Calculated properties

Calculations on Sc3Ga5O12 [#6] with r2SCAN yield a G-modulus of 71 GPa and a Young's modulus of 186 GPa. Calculations on Mo2As3P [Cm] with r2SCAN yield an E_form of -0.3 eV atom⁻¹. Calculations on Ba2TeF2 [#139] with rev-vdW-DF2 yield an E_form of -3.2 eV atom⁻¹. With r2SCAN, from the Fermi surface, we obtain for CaNiIn4 [#63] a ⟨ħω_p⟩ of 5.05 eV.